Calculated properties

## alpha-Al2O3 (R-3c), La on Al's site next to a vacancy of O, charge +1, spin 1/2, about C1 symmetry, nucleus: O with 4 Al at 1.85 to 1.98 Å, 1.95 Å from the atom with the most spin
PBEsol on HSE06 geometries results
a_iso(¹⁷O): -49.8 MHz
anisotropic ¹⁷O hyperfine coupling constant b (A∥ = a + 2b): -7.15 MHz
¹⁷O nuclear quadrupole coupling e²Qq/h: 2.45 MHz
N↑ − N↓ in the atom's Voronoi cell: 0.052 electrons

## CH3CH(CH3)NC(C)NCH(CH3)CH3 adsorbed on Co/Si-terminated CoSi2(110)
rev-vdW-DF2 results
remark: this method missed its lab check
E_f [CH4(g)/NH3(g)/H2(g) reference]: 6.08 eV

## additional sodium atom in the amorphous Ru70Ta30 matrix, relaxed from the largest voids, site-averaged
RPBE on r2SCAN geometries results
remark: not checked against measurements; a learned potential made the glass
dissolution energy relative to bulk Na: 2.73 eV

## O interstitial near the amorphous Al2O3/amorphous SiO2 interface, inside the amorphous Al2O3 film, 4.7 Å off interface 1, +1 state bonded to 2 aluminum and 1 oxygen, -2 state bonded to 3 aluminum
TASK results
remark: one site in one model; a metastable level in HSE06; the glass itself may hold the carrier; includes a wider rearrangement of the stack; the defect moves or rebonds away from this site; not converged with the cell's size; its depth differs with its charge; the same calculation in HSE06 missed its lab check
Et − Ev (-1/-2), a-Al2O3: 0.59 eV